Calculated properties

Q: What does GGA-PBEsol give for substitutional Ta on the Ca site (site 3 of 3) in SrCa₃Cu₄ [P3m1, #156] (1 in 12) (remark: doubtful)?
A: The substitution energy is 2.80 eV.

Q: What does HSE give for substitutional Fe on the Pd site in TiPdNi₄ [F-43m, #216] (1 in 4) (remark: doubtful)?
A: The substitution energy is -1.43 eV.

Q: What does r²SCAN give for substitutional S on the O site (3-fold site) in NaRuBi₂O₆ [R3, #146] (1 in 18)?
A: The substitution energy is 2.33 eV.

Task: estimate the r²SCAN result for Gd substituting for Ti in anatase TiO2 [I41/amd] (1 in 10).
Answer: substitution energy 2.80 eV

Q: What does GGA-PBEsol give for substitutional Ga on the Sn site in Cd₃SnSe₄ [I-42m, #121] (1 in 4)?
A: The substitution energy is -0.23 eV.

Q: What does r²SCAN give for substitutional Na on the Li site in Li₂Sn₂Se₃ [P-1, #2] (1 in 10) (remark: doubtful: the cells may differ in a second way, such as a distortion that only some of them made, so their differences needn't come from the stated change)?
A: The substitution energy is 0.41 eV.

Task: estimate the HSE result for Se substituting for As (site 2 of 4) in InGa2Al3As6 [R3] (1 in 24) (remark: doubtful: it includes the strain energy of another functional's geometry).
Answer: substitution energy 0.73 eV

Q: What does HSE give for substitutional Mo on the Ti site in D019 Ti₃In [P6₃/mmc, #194] (1 in 18)?
A: The substitution energy is 0.23 eV.

Q: What does HSE give for substitutional In on the Hg site (site 1 of 3) in CdHg₆SeTe₆ [Imm2, #44] (1 in 12) (remark: doubtful: it includes the strain energy of another functional's geometry)?
A: The substitution energy is 0.14 eV.

Q: What does MS0 give for substitutional Bi on the Se site (site 2 of 3) in HfSe₃ [P2₁/m, #11] (1 in 24) (remark: doubtful: it includes the strain energy of another functional's geometry)?
A: The substitution energy is 1.46 eV.

Task: estimate the r²SCAN result for substitutional Zn on the Co site in SrCo₂PAs [I4mm, #107] (1 in 10) (remark: doubtful).
Answer: substitution energy 0.88 eV

Q: What does SevenNet-l3i5 (machine-learned potential) give for substitutional Ta on the Zr site in ZrNbCo₄ [F-43m, #216] (1 in 4)?
A: The substitution energy is 0.08 eV.